First-principles data

r2SCAN+D4 gives antimony on the bismuth site (Sb_{Bi}) (3-fold site) in BiAt [C2/m, no. 12] (1 out of 12) an energy of substitution of 0.05 eV. OFR2 predicts that a bismuth substitutional on iridium in A15 Cr<sub>3</sub>Ir (1 out of 8) (remark: doubtful: it includes the strain energy of another functional's geometry) has an energy of substitution of 2.76 eV. SevenNet-l3i5 (machine-learned potential) predicts that boron on the carbon site (B_{C}) (next to 1 Si and 3 Ti) in Ti₂SiMoC₄ [P3m1, no. 156] (1 out of 16) has an energy of substitution of 1.63 eV. r²SCAN predicts that Al substituting for In in CuInTe2 [I-42d] (1 in 8) has an energy of substitution of -0.18 eV. SevenNet-0 (machine-learned potential) gives nitrogen on the oxygen site (N_{O}) (site 1 of 3) in magnesium oxide (MgO) [Ibam, no. 72] (1 out of 24) an energy of substitution of 5.41 eV. PBEsol gives tungsten on the tantalum site (W_{Ta}) in MgSc₂TaN₄ [P2/m, no. 10] (1 out of 4) an energy of substitution of 1.98 eV. MS-B86bl gives Hg substituting for Zn (site 2 of 5) in CaYZn10 [Pmmm] (1 in 20) (remark: doubtful: it includes the strain energy of another functional's geometry) an energy of substitution of 0.01 eV. r²SCAN gives aluminum on the tin site (Al_{Sn}) (site 3 of 6) in Sn₆GeSi₅ [Pm, no. 6] (1 out of 12) an energy of substitution of 0.13 eV. rVV10 gives Pb substituting for Hg in HgO [P3221] (1 in 12) an energy of substitution of -1.41 eV. HSE06 predicts that Te substituting for In in zinc-blende InAs [F-43m] (1 in 16) (remark: doubtful) has an energy of substitution of 3.46 eV. r2SCAN+SOC gives hafnium on the zirconium site (Hf_{Zr}) (5-fold site) in Zr₄N₃ [P1̄, no. 2] (1 out of 16) (remark: doubtful: it includes the strain energy of another functional's geometry) an energy of substitution of 0.09 eV. HSE06 predicts that Ti substituting for Ta (4-fold site) in Ta3Si [P1] (1 in 24) (remark: doubtful: it includes the strain energy of another functional's geometry) has an energy of substitution of -0.22 eV. BLYP+D3(BJ) predicts that S substituting for O (site 1 of 3) in Sr2ZnO3 [Pnma] (1 in 24) (remark: doubtful: it includes the strain energy of another functional's geometry) has an energy of substitution of 1.88 eV. PBEsol predicts that vanadium on the hafnium site (site 2 of 2) in Hf₂ZrTi₃N₆ [P3m1, no. 156] (1 out of 8) has an energy of substitution of 1.45 eV. HSE06 gives bromine on the silicon site (Br_{Si}) in B20 ruthenium monosilicide (1 out of 16) (remark: doubtful: it includes the strain energy of another functional's geometry) an energy of substitution of 5.89 eV. HSE06 predicts that lanthanum on the yttrium site (La_{Y}) in YPtSn [P31m, no. 157] (1 out of 9) has an energy of substitution of 0.22 eV. optB88-vdW predicts that cadmium on the zinc site (Cd_{Zn}) in Ba₃Mg₂Zn [P4/mmm, no. 123] (1 out of 4) (remark: doubtful: it includes the strain energy of another functional's geometry) has an energy of substitution of -0.26 eV. MS-PBEl gives Ga substituting for Zn in stannite CuZn2InS4 [I-42m] (1 in 8) (remark: doubtful: it includes the strain energy of another functional's geometry) an energy of substitution of 1.40 eV. optB86b-vdW predicts that ruthenium on the indium site (Ru_{In}) in CuAu-type copper indium sulfide (1 out of 8) (remark: doubtful: it includes the strain energy of another functional's geometry) has an energy of substitution of 2.18 eV. PET-OMat-S (machine-learned potential) predicts that copper on the palladium site (Cu_{Pd}) (next to 4 In, 6 Pd and 4 Zn) in Pd₃ZnIn₂ [P4/mmm, no. 123] (1 out of 12) has an energy of substitution of 1.04 eV. LDA gives germanium on the tin site (Ge_{Sn}) (site 2 of 2) in Sn₂PtS₃Se₃ [P3m1, no. 156] (1 out of 8) (remark: doubtful: it includes the strain energy of another functional's geometry) an energy of substitution of 0.66 eV. LDA predicts that O substituting for C in Ti2C [I41/amd] (1 in 8) (remark: doubtful: it includes the strain energy of another functional's geometry) has an energy of substitution of -4.22 eV. PBEsol predicts that O substituting for N (next to 2 Hf, 2 Ti and 2 Zr) in HfZr2TiN2 [Amm2] (1 in 8) has an energy of substitution of -1.45 eV. HSE06 predicts that I substituting for Br in rock-salt AgBr [Fm-3m] (1 in 16) has an energy of substitution of 0.27 eV. optPBE-vdW predicts that Zn substituting for Al (next to 4 As) in InAl3As3Sb [Pm] (1 in 12) (remark: doubtful: it includes the strain energy of another functional's geometry) has an energy of substitution of 0.96 eV. PET-OMat-S (machine-learned potential) predicts that tungsten on the tantalum site (W_{Ta}) in Cu3Au-type TaIr₃ (1 out of 8) has an energy of substitution of 1.45 eV. r²SCAN gives fluorine on the oxygen site (F_{O}) (site 1 of 2) in CaNi₄O₈ [R3̄m, no. 166] (1 out of 16) an energy of substitution of -1.46 eV. HSE06 predicts that manganese on the germanium site (Mn_{Ge}) (site 3 of 3) in triclinic CaGe₂O₅ (1 out of 8) has an energy of substitution of 1.64 eV. HSE06 gives silver on the magnesium site (Ag_{Mg}) in MgYCu [C2/m, no. 12] (1 out of 12) an energy of substitution of -0.16 eV. SevenNet-0 (machine-learned potential) predicts that iron on the tellurium site (Fe_{Te}) (site 3 of 3) in alpha-arsenic telluride (1 out of 18) (remark: doubtful: it includes the strain energy of another functional's geometry) has an energy of substitution of 1.55 eV. LDA gives Al substituting for Ti in TiS2 [I41/amd] (1 in 8) an energy of substitution of 2.15 eV. r²SCAN predicts that bismuth on the cobalt site (Bi_{Co}) in beta-cobalt pyrophosphate (1 out of 6) has an energy of substitution of 1.11 eV.